First-principles data

In2AlGaP4 [Cm]; r2SCAN meta-GGA; compression modulus: 78 GPa
Ag3Pt [Pm-3m]; EAM (force field); volume: 15.9 Å3/atom